CoNiIn (P3m1, no. 156)
functional: LAK
average DOS within approximately ±0.2 eV of the Fermi level: 0.503 states/eV per atom
spin polarisation in the vicinity of the Fermi level: -36.90 %
largest atomic spin magnetic moment: 1.616 μB

Mo3Ru6Ni (P3m1, no. 156)
functional: DFT-PBEsol
average DOS within approximately ±0.2 eV of the Fermi level: 1.066 states/eV per atom

InSbS4 (Cmmm), at 6 GPa
functional: optB88-vdW
remark: doubtful
average DOS within approximately ±0.2 eV of the Fermi level: 0.157 states/eV per atom

Na4MgAu (I422, no. 97), -1.5% isotropic strain within the (110) plane
functional: DFT-PBEsol
average DOS within approximately ±0.2 eV of the Fermi level: 0.394 states/eV per atom
E(ε) − E(0): 2.145 meV/atom
average in-plane normal stress (+ tensile, − compressive): -0.739 GPa

Mn2Sb2Te5 (P-3m1, no. 164), [1-100]–[0001] shear strain: +3%
functional: DFT (LDA)
average DOS within approximately ±0.2 eV of the Fermi level: 0.166 states/eV per atom
spin polarisation in the vicinity of the Fermi level: 21.04 %
largest atomic spin magnetic moment: 4.620 μB

Pt3Pd (Cmmm, no. 65), uniaxial strain ε = -0.5% along [100]
functional: AM05
average DOS within approximately ±0.2 eV of the Fermi level: 1.826 states/eV per atom

InC (P6_3/mmc, no. 194)
functional: DFT-PBEsol
average DOS within approximately ±0.2 eV of the Fermi level: 0.447 states/eV per atom
average Fermi velocity: 6.099 10⁵ m/s

γ′-Fe2Ni2N, -2.4% isotropic strain within the (001) plane
functional: DFT-PBE
average DOS within approximately ±0.2 eV of the Fermi level: 0.850 states/eV per atom
spin polarisation in the vicinity of the Fermi level: -62.77 %
largest atomic spin magnetic moment: 2.756 μB
E(ε) − E(0): 16.85 meV/atom
average in-plane normal stress (+ tensile, − compressive): -11.22 GPa

rock-salt germanium carbide (Fm-3m, no. 225), +3% isotropic strain within the (001) plane
functional: GFN1-xTB (tight binding)
average DOS within approximately ±0.2 eV of the Fermi level: 0.502 states/eV per atom
average Fermi velocity: 5.536 10⁵ m/s
E(ε) − E(0): 17.61 meV/atom
average in-plane normal stress (+ tensile, − compressive): 8.891 GPa

Al2AsSb (P4/mmm)
functional: DFT-PBEsol
average DOS within approximately ±0.2 eV of the Fermi level: 0.513 states/eV per atom
average Fermi velocity: 6.465 10⁵ m/s

chromium ditelluride, two-dimensional structure
functional: revPBE
average DOS within approximately ±0.2 eV of the Fermi level: 0.607 states/eV per atom
spin polarisation in the vicinity of the Fermi level: 66.12 %
largest atomic spin magnetic moment: 2.787 μB

fcc copper
functional: DFT-PBE
average DOS within approximately ±0.2 eV of the Fermi level: 0.306 states/eV per atom
average Fermi velocity: 10.88 10⁵ m/s
Hill-averaged shear modulus GH: 49.45 GPa
Young's modulus E in the Hill approximation: 132.5 GPa
elastic stiffness coefficient c44: 76.68 GPa
shear sound speed (polycrystalline): 2.380 km/s
measured: shear modulus = 44 GPa (approximate), Young's modulus = 125 GPa (annealed), C44 = 75.7 GPa (fcc), transverse speed of sound = 2325 m/s, or 2.325 km/s (298 K, annealed)

face-centered cubic erbium, uniaxial strain ε = -0.8% along [001]
functional: DFT-PBEsol
average DOS within approximately ±0.2 eV of the Fermi level: 8.746 states/eV per atom
spin polarisation in the vicinity of the Fermi level: -87.08 %
largest atomic spin magnetic moment: 2.338 μB
E(ε) − E(0): 0.101 meV/atom
uniaxial stress (+ tensile, − compressive): -0.109 GPa
measured: unstrained Er (phase not stated): ordered moment = 9 μB (for Er, 4.2 K, neutron diffraction)

YNb3C3 (P-6m2, no. 187), -3% isotropic strain within the (0001) plane
functional: DFT-PBE
average DOS within approximately ±0.2 eV of the Fermi level: 0.521 states/eV per atom
E(ε) − E(0): 29.74 meV/atom
average in-plane normal stress (+ tensile, − compressive): -10.39 GPa

HfTaTi2Si4 (Pmm2, no. 25)
functional: vdW-DF-cx
remark: doubtful
average DOS within approximately ±0.2 eV of the Fermi level: 0.577 states/eV per atom

Ba2NbSnO6 (P4/mmm), +1.5% biaxial strain in the (001) plane, other dimensions held
functional: DFT-PBE
average DOS within approximately ±0.2 eV of the Fermi level: 0.106 states/eV per atom
average in-plane normal stress (+ tensile, − compressive): 4.475 GPa

ZrVSe2Te2 (Pm, no. 6), [010]–[001] shear strain: +6.75%
functional: r²SCAN+rVV10
average DOS within approximately ±0.2 eV of the Fermi level: 0.385 states/eV per atom
spin polarisation in the vicinity of the Fermi level: 59.03 %
largest atomic spin magnetic moment: 1.681 μB
E(ε) − E(0): 9.773 meV/atom
stress in shear: 1.726 GPa

CsCl-type CdAg
functional: PBE+D3
average DOS within approximately ±0.2 eV of the Fermi level: 0.254 states/eV per atom
average Fermi velocity: 15.62 10⁵ m/s

Ta3Ti2C5 (C2/m, no. 12), uniaxial strain ε = +1.5% along [010]
functional: SCAN
average DOS within approximately ±0.2 eV of the Fermi level: 0.285 states/eV per atom

SbAs (R3m), +1.5% shear strain between [11-20] and [0001]
functional: WC
average DOS within approximately ±0.2 eV of the Fermi level: 0.094 states/eV per atom

CuPbAs (P4_2/mmc, no. 131)
functional: DFT-r2SCAN
average DOS within approximately ±0.2 eV of the Fermi level: 0.178 states/eV per atom

PbSnSbCl (Amm2)
functional: SCAN
average DOS within approximately ±0.2 eV of the Fermi level: 0.333 states/eV per atom
average Fermi velocity: 6.867 10⁵ m/s

TiWCu2 (P4mm)
functional: DFT-r2SCAN
average DOS within approximately ±0.2 eV of the Fermi level: 1.076 states/eV per atom
average Fermi velocity: 2.297 10⁵ m/s

Co3NiB2 (Fmm2, no. 42), uniaxially strained by +1.5% along [010], zero transverse strain
functional: DFT-PBE
average DOS within approximately ±0.2 eV of the Fermi level: 1.200 states/eV per atom
spin polarisation in the vicinity of the Fermi level: -52.62 %
largest atomic spin magnetic moment: 0.899 μB
E(ε) − E(0): 2.261 meV/atom
uniaxial stress (+ tensile, − compressive): 5.806 GPa